Within r2SCAN+rVV10, triclinic C32H26CoF6N4O6 [P-1, No. 2] is found to have an average net Bader charge per N atom of -1.34 e, an average net Bader charge per H atom of 0.18 e, an average net Bader charge per Co atom of 1.42 e, an average net Bader charge per C atom of 0.34 e, an average net Bader charge per O atom of -1.27 e and an average net Bader charge per F atom of -0.68 e. triclinic SrAl2(P2O7)2 [P-1, No. 2] was studied in r2SCAN, where its me* at 8° from a equals 0.55 m₀, its effective electron mass at 12° to the b* axis equals 0.66 m₀ and its electron effective mass at 10° from the normal to the ab plane equals 0.79 m₀. The 119Sn Mössbauer spectrum of La3RhPd2In2Sn [Amm2] was studied in r2SCAN, where its chemical isomer shift of tin relative to SnO2 or CaSnO3 equals 1.77 mm/s, its quadrupolar splitting for Sn equals 0.96 mm/s, its electric field gradient Vzz at Sn equals -10.5 ×10²¹ V/m² and its electric field gradient asymmetry η at the tin nucleus equals 0.82. MnSb3(PO4)6 [P1] was studied in r2SCAN+U, where its energy above the ground-state hull equals 0.0 meV atom⁻¹, its D_calc equals 3.71 g/cm^3 and its DFT+SOC formation energy equals -2.167 eV atom⁻¹. Within r2SCAN, tetragonal VGa [P4/mmm, No. 123] is found to have a Ga quadrupolar coupling constant CQ (absolute value) of 28.4 MHz and a highest-frequency Ga NQR line of 14.2 MHz. Within r2SCAN+rVV10, monoclinic Rb2Bi2PaS6 [C2/m, No. 12] is found to have a Bi quadrupolar coupling constant CQ (absolute value) of 41.8 MHz and a highest-frequency Bi NQR line of 6.38 MHz. tetragonal YMgRh4In2 [P4/mmm, No. 123] was studied in r2SCAN, where its absorption cross section per particle volume (C_abs/V) for a small sphere immersed in water, 400 to 700 nm equals 16 μm²/μm³ and its absorption cross section per particle volume (C_abs/V) for a small sphere immersed in water, 700 to 1350 nm equals 4.8 μm²/μm³. MgNi3Zn2 [P4/mmm] was studied in r2SCAN, where its bandwidth of hyperbolic dispersion equals 0.00 eV and its mean interband ε″ (800–2500 nm) equals 29. monoclinic MgHfPd3 [Cm, No. 8] was studied in r2SCAN, where its R(450 nm) equals 49 %, its R(550 nm) equals 48 %, its R(633 nm) equals 46 % and its R(650 nm) equals 46 %. Within r2SCAN, tetragonal MgRuIr6 [P4/mmm, No. 123] is found to have a Ru quadrupolar coupling constant CQ (absolute value) of 8.58 MHz and a highest-frequency Ru NQR line of 2.57 MHz. Within r2SCAN, Mg2Ag2Ga3 [C2/m] is found to have a L* of 88, a CIE 1976 a* coordinate of 1, a yellowness (b*) of -1 and a chroma (C*ab) of 1. rhombohedral Sn2AsP [R-3m, No. 166] was studied in r2SCAN, where its calculated band gap in the presence of spin-orbit coupling equals 0.00 eV. Within r2SCAN+rVV10, C12H11HgI2N9O [P-1] is found to have a 2p-projected electron count per N site in the occupied bands of 3.3, a nitrogen 2p band centre (filled states only, valence band top at zero) of -4.41 eV, a 1s-projected electron count per H site in the occupied bands of 0.6, a hydrogen 1s band centre (filled states only, valence band top at zero) of -6.27 eV, a 5p-projected electron count per I site in the occupied bands of 5.5 and an iodine 5p band centre (filled states only, valence band top at zero) of -0.61 eV. Within r2SCAN, orthorhombic IrZnIn [Imma, No. 74] is found to have an average volume per atom of 19.2 Å^3/atom. EuNi2As2 [I4/mmm] was studied in r2SCAN, where its shear modulus μ equals 48.5 GPa, its Young's modulus (Y) equals 123 GPa, its Poisson ratio (ν) equals 0.27, its D_calc equals 8.27 g/cm^3, its bulk modulus under hydrostatic loading equals 85.9 GPa and its universal anisotropy equals 0.68. Within r2SCAN+rVV10, monoclinic BaCaTe2 [C2/m, No. 12] is found to have a density-of-states mass of conduction electrons of 0.71 m₀, an effective conduction band density of states (300 K) of 1.5e+19 per cm³, a splitting between the lowest and second-lowest conduction bands of 0.69 eV, a hole effective mass of 0.63 m₀, a DOS effective mass m*_DOS (holes) of 0.71 m₀ and an effective valence band density of states (300 K) of 1.5e+19 per cm³.